Calculated properties

| compound | space group | case | theory | result |
|---|---|---|---|---|
| tetragonal PbTiO3 | - | temperature: 300, bands: hse06, carriers: holes, doping: 19 | strained cells' levels (r2SCAN, without spin-orbit coupling) | holes' deformation potential 2.4 eV |
| wurtzite ZnS | - | temperature: 300, bands: hse06, carriers: holes, doping: 19 | strained cells' levels (r2SCAN, without spin-orbit coupling) | holes' deformation potential 2.0 eV |
| InTiTaO6 | No. 7 | - | strained cells' levels (r2SCAN, without spin-orbit coupling) | holes' deformation potential 1.6 eV |
| Zn3Ga2Se6 | No. 146 | - | strained cells' levels (r2SCAN, without spin-orbit coupling) | holes' deformation potential 1.5 eV |
| Rb2Pd3S4 | No. 70 | - | strained cells' levels (r2SCAN, without spin-orbit coupling) | holes' deformation potential 1.2 eV |
| LaRuH5 | No. 71 | - | strained cells' levels (r2SCAN, without spin-orbit coupling) | holes' deformation potential 1.8 eV |
| BeO | No. 61 | temperature: 300, bands: hse06, carriers: holes, doping: 19 | strained cells' levels (r2SCAN, without spin-orbit coupling) | holes' deformation potential 2.7 eV |
| NaScS2 | No. 166 | temperature: 300, bands: hse06, carriers: holes, doping: 19 | strained cells' levels (r2SCAN, without spin-orbit coupling) | holes' deformation potential 2.7 eV |
| YHS | No. 187 | temperature: 300, bands: hse06, carriers: holes, doping: 19 | strained cells' levels (r2SCAN, without spin-orbit coupling) | holes' deformation potential 1.3 eV |
| Li4ZnN2 | No. 166 | - | strained cells' levels (r2SCAN, without spin-orbit coupling) | holes' deformation potential 2.2 eV |
| 2H-LiNbS2 | No. 194 | temperature: 300, bands: hse06, carriers: holes, doping: 19 | strained cells' levels (r2SCAN, without spin-orbit coupling) | holes' deformation potential 3.0 eV |
| La2O2Te | No. 139 | temperature: 300, bands: hse06, carriers: holes, doping: 19 | strained cells' levels (r2SCAN, without spin-orbit coupling) | holes' deformation potential 5.3 eV |
| MgHgO2 | No. 166 | temperature: 300, bands: hse06, carriers: holes, doping: 19 | strained cells' levels (r2SCAN, without spin-orbit coupling) | holes' deformation potential 1.1 eV |
| CuGaSeS | No. 24 | - | strained cells' levels (r2SCAN, without spin-orbit coupling) | holes' deformation potential 1.8 eV |
| Li4MgSeS2 | No. 166 | temperature: 300, bands: hse06, carriers: holes, doping: 19 | strained cells' levels (r2SCAN, without spin-orbit coupling) | holes' deformation potential 3.3 eV |
| LaSeF | P63/mmc | temperature: 300, carriers: holes, doping: 19 | r²SCAN | holes' deformation potential 2.7 eV; electronic permittivity, as AMSET was given it 5.8; static permittivity, as AMSET was given it 18.7; polar phonon's effective energy 31 meV; longitudinal modulus, as AMSET was given it 146 GPa |
| Rb2PtTe2 | Immm | temperature: 300, bands: hse06, carriers: holes, doping: 19 | strained cells' levels (r2SCAN, without spin-orbit coupling) | holes' deformation potential 1.0 eV |
| CuZn2GaS4 | No. 82 | temperature: 300, bands: hse06, carriers: holes, doping: 19 | strained cells' levels (r2SCAN, without spin-orbit coupling) | holes' deformation potential 0.9 eV |
| rock-salt CaO | Fm-3m | temperature: 300, bands: hse06, carriers: holes, doping: 19 | strained cells' levels (r2SCAN, without spin-orbit coupling) | holes' deformation potential 3.0 eV |
| Ge2SbP3 | No. 62 | temperature: 300, bands: hse06, carriers: holes, doping: 19 | strained cells' levels (r2SCAN, without spin-orbit coupling) | holes' deformation potential 2.5 eV |
| Sc2GeI2 | No. 166 | - | strained cells' levels (r2SCAN, without spin-orbit coupling) | holes' deformation potential 2.2 eV |
| Dy2O2Te | No. 139 | - | r²SCAN | holes' deformation potential 6.1 eV; mobility of holes at 300 K by AMSET along the second-best axis 37 cm²/(V s); conductivity with 10¹⁹ holes per cm³ at 300 K by AMSET 55 S/cm |
| Pb4ZrTi3O12 | No. 107 | temperature: 300, bands: hse06, carriers: holes, doping: 19 | strained cells' levels (r2SCAN, without spin-orbit coupling) | holes' deformation potential 2.0 eV |
| CaAlSiH | No. 156 | temperature: 300, bands: hse06, carriers: holes, doping: 19 | strained cells' levels (r2SCAN, without spin-orbit coupling) | holes' deformation potential 2.4 eV |
| Rb2CuTaS4 | No. 70 | temperature: 300, bands: hse06, carriers: holes, doping: 19 | strained cells' levels (r2SCAN, without spin-orbit coupling) | holes' deformation potential 1.3 eV |
| Be2PdS3 | No. 131 | temperature: 300, bands: hse06, carriers: holes, doping: 19 | strained cells' levels (r2SCAN, without spin-orbit coupling) | holes' deformation potential 1.0 eV |
| BPN2 | Pmn21 | temperature: 300, bands: hse06, carriers: holes, doping: 19 | strained cells' levels (r2SCAN, without spin-orbit coupling) | holes' deformation potential 3.2 eV |